- Ag8Ni (I4/mmm), (1 1 0) surface, 6.0 Å film: DFT (LDA) vacuum work function 4.6 eV
- Sb4Se3Te3 (Immm), (010) surface, 12.1 Å film: HISS vacuum work function 4.4 eV
- Ga3In3SSe5, Pb on the Ga site (PbGa) (next to 1 In, 2 S and 1 Se) in a sheet, 1 in 9: r²SCAN+rVV10 vacuum work function 5.1 eV
- MgCoZn12 (C2/m), (110) surface, 11.7 Å film: DFT (r2SCAN) vacuum work function 4.4 eV